Computed values

Task: estimate the PBE+D3(BJ) result for WMo2ReS8 (space group Pmm2, orthorhombic) (+0.75% axial strain in the [001] direction).
Answer: a-axis lattice constant 3.133 angstrom, b 12.06 angstrom, lattice parameter c 5.498 angstrom, density ρ 6.545 g/cm^3, average nearest-neighbor distance 2.395 angstrom and shortest W nearest-neighbour distance 2.403 angstrom

Task: estimate the MACE-MPA-0 (machine-learned potential) result for ordered Ba0.5Ca0.5TiO3 (space group P4/mmm, tetragonal) (P4/mmm-type order, 33% pairs of dissimilar atoms).
Answer: energy relative to the Fm-3m ordering -16.70 meV/atom

Q: What does PBEsol give for HfRuTi2O8 (space group P2, monoclinic) (in the unit cell of HfZrTi2O8) (remark: doubtful)?
A: The density of states N(E) averaged over approximately E_F ± 0.4 eV is 0.300 states/eV per atom.

Q: What does PBEsol give for LaLuAl2O6 (space group I-42m, tetragonal) (+3% equibiaxial strain in (001))?
A: The E_strain is 17.60 meV/atom and the mean in-plane stress (negative in compression) is 8.758 GPa.